Calculated properties

According to HSE06 + SOC, Bi$_{3}$InO$_{7}$ (C222$_{1}$) has a thermoelectric power of the undoped crystal at room temperature with density-of-states scattering of -340 uV/K, a thermoelectric power of the undoped crystal at 600 K with density-of-states scattering of -113 uV/K and a thermoelectric power of the undoped crystal at 900 K with density-of-states scattering of 5 uV/K.
At the r2SCAN + SOC level, CdSnSbAs (I212121) (remark: The undoped crystal's own electrons and holes change the coefficient by 10 μV/K or more up to 10¹⁹ per cm³ at 300 K, up to 10¹⁹ at 600 K and up to 10²⁰ at 900 K, and the second set's often at heavier doping and lower temperature too. Those values, of which some even have their sign reversed, hang on the gap, and on giving electrons and holes the same relaxation time. r2SCAN usually makes a gap too narrow. HSE06 gives these bands a gap of 0.01 eV) shows a thermoelectric power of the undoped crystal at room temperature with density-of-states scattering of -81 uV/K, a thermoelectric power of the undoped crystal at 600 K with density-of-states scattering of -56 uV/K and a thermoelectric power of the undoped crystal at 900 K with density-of-states scattering of -44 uV/K.
According to r2SCAN + SOC, pyrargyrite (Ag$_{3}$SbS$_{3}$) has a thermoelectric power of the undoped crystal at 600 K with density-of-states scattering of 470 uV/K and a thermoelectric power of the undoped crystal at 900 K with density-of-states scattering of 396 uV/K.
At the r2SCAN + SOC level, TlBr$_{2}$ (Pnna) shows a thermoelectric power of the undoped crystal at 900 K with density-of-states scattering of -957 uV/K.
According to r2SCAN + SOC, Cu2GaAlS4 (I-4) has a thermoelectric power of the undoped crystal at 900 K with density-of-states scattering of -936 uV/K.
According to HSE06 + SOC, BaAg$_{2}$GeSe$_{3}$S (P1) has a thermoelectric power of the undoped crystal at 600 K with density-of-states scattering of 210 uV/K and a thermoelectric power of the undoped crystal at 900 K with density-of-states scattering of 161 uV/K.
According to HSE06 + SOC, ScAgSn (P-62m) has a thermoelectric power of the undoped crystal at room temperature with density-of-states scattering of -14 uV/K, a thermoelectric power of the undoped crystal at 600 K with density-of-states scattering of -11 uV/K and a thermoelectric power of the undoped crystal at 900 K with density-of-states scattering of 2 uV/K.
At the r2SCAN + SOC level, wurtzite CuI (P63mc) shows a thermoelectric power of the undoped crystal at 900 K with density-of-states scattering of -919 uV/K.
At the r2SCAN + SOC level, Cu$_{2}$In$_{2}$SeS$_{3}$ (C2) (remark: The undoped crystal's own electrons and holes change the coefficient by 10 μV/K or more up to 10¹⁹ per cm³ at 600 K and up to 10²⁰ at 900 K, and the second set's often at heavier doping and lower temperature too. Those values, of which some even have their sign reversed, hang on the gap, and on giving electrons and holes the same relaxation time. r2SCAN usually makes a gap too narrow. HSE06 gives these bands a gap of 1.09 eV) shows a thermoelectric power of the undoped crystal at room temperature with density-of-states scattering of -434 uV/K, a thermoelectric power of the undoped crystal at 600 K with density-of-states scattering of -192 uV/K and a thermoelectric power of the undoped crystal at 900 K with density-of-states scattering of -123 uV/K.
According to r2SCAN + SOC, MgHgTe2 (P-4m2) (remark: The undoped crystal's own electrons and holes change the coefficient by 10 μV/K or more up to 10¹⁸ per cm³ at 900 K, and the second set's often at heavier doping and lower temperature too. Those values hang on the gap, and on giving electrons and holes the same relaxation time. r2SCAN usually makes a gap too narrow. HSE06 gives these bands a gap of 1.13 eV) has a thermoelectric power of the undoped crystal at 600 K with density-of-states scattering of -682 uV/K and a thermoelectric power of the undoped crystal at 900 K with density-of-states scattering of -450 uV/K.
According to r2SCAN + SOC, Ag5(PO4)Se (P4/nmm) (remark: The undoped crystal's own electrons and holes change the coefficient by 10 μV/K or more up to 10¹⁸ per cm³ at 600 K and up to 10¹⁹ at 900 K, and the second set's often at heavier doping and lower temperature too. Those values hang on the gap, and on giving electrons and holes the same relaxation time. r2SCAN usually makes a gap too narrow. HSE06 gives these bands a gap of 1.34 eV) has a thermoelectric power of the undoped crystal at 600 K with density-of-states scattering of -502 uV/K and a thermoelectric power of the undoped crystal at 900 K with density-of-states scattering of -339 uV/K.
According to HSE06 + SOC, Ga$_{8}$SbAs$_{7}$ (F-43m) has a thermoelectric power of the undoped crystal at 600 K with density-of-states scattering of -684 uV/K and a thermoelectric power of the undoped crystal at 900 K with density-of-states scattering of -450 uV/K.
At the HSE06 + SOC level, Cu$_{2}$MgGeTe$_{4}$ (I-42m) shows a thermoelectric power of the undoped crystal at 600 K with density-of-states scattering of -133 uV/K and a thermoelectric power of the undoped crystal at 900 K with density-of-states scattering of -35 uV/K.
At the HSE06 + SOC level, AuP (Imma) shows a thermoelectric power of the undoped crystal at 900 K with density-of-states scattering of -648 uV/K.
According to HSE06 + SOC, In$_{2}$SnTe$_{4}$ (I-4) has a thermoelectric power of the undoped crystal at 600 K with density-of-states scattering of -537 uV/K and a thermoelectric power of the undoped crystal at 900 K with density-of-states scattering of -362 uV/K.
According to HSE06 + SOC, IrBiAs (P21/c) has a thermoelectric power of the undoped crystal at room temperature with density-of-states scattering of -94 uV/K, a thermoelectric power of the undoped crystal at 600 K with density-of-states scattering of -102 uV/K and a thermoelectric power of the undoped crystal at 900 K with density-of-states scattering of -98 uV/K.
According to HSE06 + SOC, Sr$_{4}$ZrN$_{4}$ (P-1) has a thermoelectric power of the undoped crystal at 900 K with density-of-states scattering of -985 uV/K.
At the r2SCAN + SOC level, Ge$_{5}$Si$_{11}$ (P1) (remark: The undoped crystal's own electrons and holes change the coefficient by 10 μV/K or more up to 10¹⁹ per cm³ at 900 K, and the second set's often at heavier doping and lower temperature too. Those values hang on the gap, and on giving electrons and holes the same relaxation time. r2SCAN usually makes a gap too narrow. HSE06 gives these bands a gap of 1.03 eV) shows a thermoelectric power of the undoped crystal at 600 K with density-of-states scattering of 129 uV/K and a thermoelectric power of the undoped crystal at 900 K with density-of-states scattering of 101 uV/K.
According to r2SCAN + SOC, Sc$_{2}$TeSe$_{2}$ (Immm) (remark: The undoped crystal's own electrons and holes change the coefficient by 10 μV/K or more up to 10¹⁸ per cm³ at 900 K, and the second set's often at heavier doping and lower temperature too. Those values hang on the gap, and on giving electrons and holes the same relaxation time. r2SCAN usually makes a gap too narrow. HSE06 gives these bands a gap of 1.16 eV) has a thermoelectric power of the undoped crystal at 600 K with density-of-states scattering of 603 uV/K and a thermoelectric power of the undoped crystal at 900 K with density-of-states scattering of 393 uV/K.
According to HSE06 + SOC, Hg$_{2}$P$_{3}$Cl (C2/c) has a thermoelectric power of the undoped crystal at 900 K with density-of-states scattering of -672 uV/K.
At the r2SCAN + SOC level, C15 Laves phase BaPd$_{2}$ (Fd-3m) (remark: The undoped crystal's own electrons and holes change the coefficient by 10 μV/K or more up to 10²⁰ per cm³ at 300 K, up to 10²⁰ at 600 K and up to 10²¹ at 900 K, and the second set's often at heavier doping and lower temperature too. Those values, of which some even have their sign reversed, hang on the overlap, and on giving electrons and holes the same relaxation time. HSE06 gives these bands no gap) shows a thermoelectric power of the undoped crystal at room temperature with density-of-states scattering of 44 uV/K, a thermoelectric power of the undoped crystal at 600 K with density-of-states scattering of 76 uV/K and a thermoelectric power of the undoped crystal at 900 K with density-of-states scattering of 72 uV/K.
According to r2SCAN + SOC, Cu2HgSnTe4 (I-42m) (remark: The undoped crystal's own electrons and holes change the coefficient by 10 μV/K or more up to 10²⁰ per cm³ at 300 K, up to 10²⁰ at 600 K and up to 10²⁰ at 900 K, and the second set's often at heavier doping and lower temperature too. Those values, of which some even have their sign reversed, hang on the overlap, and on giving electrons and holes the same relaxation time. r2SCAN can close a real gap. HSE06 gives these bands a gap of 0.19 eV) has a thermoelectric power of the undoped crystal at room temperature with density-of-states scattering of -55 uV/K, a thermoelectric power of the undoped crystal at 600 K with density-of-states scattering of -66 uV/K and a thermoelectric power of the undoped crystal at 900 K with density-of-states scattering of -60 uV/K.
According to r2SCAN + SOC, half-Heusler TaRuSb (remark: The undoped crystal's own electrons and holes change the coefficient by 10 μV/K or more up to 10¹⁹ per cm³ at 900 K, and the second set's often at heavier doping and lower temperature too. Those values hang on the gap, and on giving electrons and holes the same relaxation time. HSE06 gives these bands a gap of 1.27 eV) has a thermoelectric power of the undoped crystal at 600 K with density-of-states scattering of -632 uV/K and a thermoelectric power of the undoped crystal at 900 K with density-of-states scattering of -441 uV/K.
At the r2SCAN + SOC level, Al$_{4}$Sb$_{3}$As (P-43m) (remark: The undoped crystal's own electrons and holes change the coefficient by 10 μV/K or more up to 10¹⁸ per cm³ at 900 K, and the second set's often at heavier doping and lower temperature too. Those values hang on the gap, and on giving electrons and holes the same relaxation time. r2SCAN usually makes a gap too narrow. HSE06 gives these bands a gap of 1.23 eV) shows a thermoelectric power of the undoped crystal at 600 K with density-of-states scattering of -742 uV/K and a thermoelectric power of the undoped crystal at 900 K with density-of-states scattering of -471 uV/K.
At the HSE06 + SOC level, Ti$_{2}$Ni$_{2}$InSb (I-42d) shows a thermoelectric power of the undoped crystal at room temperature with density-of-states scattering of -888 uV/K, a thermoelectric power of the undoped crystal at 600 K with density-of-states scattering of -458 uV/K and a thermoelectric power of the undoped crystal at 900 K with density-of-states scattering of -326 uV/K.
At the HSE06 + SOC level, Cu$_{3}$TaTe$_{3}$Se (R3m) shows a thermoelectric power of the undoped crystal at 900 K with density-of-states scattering of 854 uV/K.
At the r2SCAN + SOC level, Hf$_{2}$ZrSe$_{6}$ (C2/m) (remark: The undoped crystal's own electrons and holes change the coefficient by 10 μV/K or more up to 10¹⁸ per cm³ at 600 K and up to 10¹⁹ at 900 K, and the second set's often at heavier doping and lower temperature too. Those values hang on the gap, and on giving electrons and holes the same relaxation time. r2SCAN usually makes a gap too narrow. HSE06 gives these bands a gap of 0.77 eV) shows a thermoelectric power of the undoped crystal at room temperature with density-of-states scattering of 574 uV/K, a thermoelectric power of the undoped crystal at 600 K with density-of-states scattering of 260 uV/K and a thermoelectric power of the undoped crystal at 900 K with density-of-states scattering of 146 uV/K.
At the r2SCAN + SOC level, Ba$_{3}$Cd$_{2}$Sb$_{4}$ (C2/m) (remark: The undoped crystal's own electrons and holes change the coefficient by 10 μV/K or more up to 10²⁰ per cm³ at 300 K, up to 10²⁰ at 600 K and up to 10²¹ at 900 K, and the second set's often at heavier doping and lower temperature too. Those values, of which some even have their sign reversed, hang on the overlap, and on giving electrons and holes the same relaxation time. r2SCAN can close a real gap. HSE06 gives these bands no gap) shows a thermoelectric power of the undoped crystal at room temperature with density-of-states scattering of -23 uV/K, a thermoelectric power of the undoped crystal at 600 K with density-of-states scattering of -44 uV/K and a thermoelectric power of the undoped crystal at 900 K with density-of-states scattering of -64 uV/K.
According to HSE06 + SOC, SrSe$_{2}$ (I4/mcm) has a thermoelectric power of the undoped crystal at 900 K with density-of-states scattering of 631 uV/K.
At the r2SCAN + SOC level, Heusler LiAg2In (Fm-3m) (remark: The undoped crystal's own electrons and holes change the coefficient by 10 μV/K or more up to 10²¹ per cm³ at 300 K, up to 10²¹ at 600 K and up to 10²¹ at 900 K, and the second set's often at heavier doping and lower temperature too. Those values hang on the overlap, and on giving electrons and holes the same relaxation time. r2SCAN can close a real gap) shows a thermoelectric power of the undoped crystal at room temperature with density-of-states scattering of -1 uV/K, a thermoelectric power of the undoped crystal at 600 K with density-of-states scattering of -3 uV/K and a thermoelectric power of the undoped crystal at 900 K with density-of-states scattering of -4 uV/K.
At the HSE06 + SOC level, SrAg2GeSe4 (I222) shows a thermoelectric power of the undoped crystal at 600 K with density-of-states scattering of 51 uV/K and a thermoelectric power of the undoped crystal at 900 K with density-of-states scattering of 96 uV/K.
At the r2SCAN + SOC level, AgGe$_{2}$As$_{3}$ (Cc) (remark: The undoped crystal's own electrons and holes change the coefficient by 10 μV/K or more up to 10²⁰ per cm³ at 300 K, up to 10²⁰ at 600 K and up to 10²¹ at 900 K, and the second set's often at heavier doping and lower temperature too. Those values, of which some even have their sign reversed, hang on the overlap, and on giving electrons and holes the same relaxation time. r2SCAN can close a real gap. HSE06 gives these bands no gap) shows a thermoelectric power of the undoped crystal at room temperature with density-of-states scattering of -29 uV/K, a thermoelectric power of the undoped crystal at 600 K with density-of-states scattering of -34 uV/K and a thermoelectric power of the undoped crystal at 900 K with density-of-states scattering of -36 uV/K.